At the rev-vdW-DF2 level, the GaSe/Al₂Se₃ heterobilayer with polar α-In₂Se₃-type Al₂Se₃ (1×1 GaSe on the tetrahedral side of a 1×1 polar layer strained to match, P toward GaSe) (remark: not checked against measurements) shows a CBO (GaSe CBM minus polar-layer CBM) of -0.827 eV and an energy of the GaSe conduction band bottom minus the vacuum energy under the polar layer of -5.768 eV.
At the rev-vdW-DF2 level, the PtS₂/Al₂Te₃ heterobilayer with polar α-In₂Se₃-type Al₂Te₃ (2×2/√3×√3 interface, twist θ = 30°, polar sheet strained to commensurability, its P away from PtS₂, contact on its CN = 6 side) (remark: not checked against measurements) shows a CBO (PtS₂ CBM minus polar-layer CBM) of 0.303 eV and an energy of the PtS₂ conduction band bottom minus the vacuum energy under the polar layer of -3.315 eV.